BaIrP (Cmce) was studied in GGA-PBEsol, where its cell volume per atom equals 24.1 Å3/atom.